Calculated properties

formula	symmetry	system	theory	remark	result	observed
La6CSb2	#225	(1 1 1) surface plane, slab thickness = 17.3 Å	r2SCAN	-	density of states within about 0.2 eV of the Fermi level 1.207 states/eV per atom	-
SnCr4Se8	#166	-	HSE06	-	largest spin moment on one atom 3.048 μB	-
PdIrLa2	#38	(0 1 0) surface plane, slab thickness = 7.9 Å	mBEEF	-	density of states within about 0.2 eV of the Fermi level 0.751 states/eV per atom	-
Nb5S2	#139	(1 1 0) surface plane, slab thickness = 7.1 Å	PBEsol	-	work function 4.20 eV	-
AlCo8	#139	-	r2SCAN	-	density of states within about 0.2 eV of the Fermi level 0.605 states/eV per atom; spin polarisation near the Fermi level -53.01 %; largest spin moment on one atom 1.834 μB	-
NaC	#71	Ba(Na) center, site fraction 1/16	WC	doubtful	net spin moment of the cell 0.479 μB; largest spin moment on one atom 0.070 μB	-
Ca6MgGa	C2/m	Al substituting for Ga, 1 in 4	r2SCAN	-	density of states within about 0.4 eV of the Fermi level 0.793 states/eV per atom	-
RbKCs2TeSe5	#8	-	PET-OMAD-S (machine-learned potential)	-	bulk modulus 15 GPa	-
Cs2NH5	#8	-	BLYP+D3(BJ)	doubtful: it relaxed to a cell whose proportions differ from the given one's by over 8%	formation energy -0.46 eV per atom	-
SnZnCu2SSe3	#1	-	HSE12	doubtful	calculated widest gap near the Fermi level 1.316 eV	Cu2ZnSn(S0.25Se0.75)4 (alloy, kesterite, I-4): optical gap 1.1 eV (film, solar cell absorber, S/(S+Se) ratio by EDS, external quantum efficiency)
LuFrO2	#194	neutral V(Fr) center, cell size N_atoms = 32	PBEsol	doubtful: the cell's symmetry or starting geometry may have kept it from a lower structure	net spin moment of the cell 0.025 μB; largest spin moment on one atom 0.001 μB	-
In3GeO6	#36	-	r2SCAN	-	lattice constant a 8.677 Å; lattice constant b 10.66 Å; lattice constant c 5.597 Å	-
InSiO3	#162	-	BLYP	-	volume 14.5 Å³ per atom	-
Ni3La4O8	#69	-	PBEsol	-	density of states within about 0.4 eV of the Fermi level 0.328 states/eV per atom	-
AuPtScMg	#216	(1 1 0) surface plane, slab thickness = 9.2 Å	r2SCAN+SOC	-	surface energy 1.19 J/m²	-
IrInO4	P2/c	-	r2SCAN	-	formation energy -1.14 eV per atom	-